Compound	Space group	Method	E_f [eV per atom]
TiHfN2O	I4mm, No. 107	WC	-2.3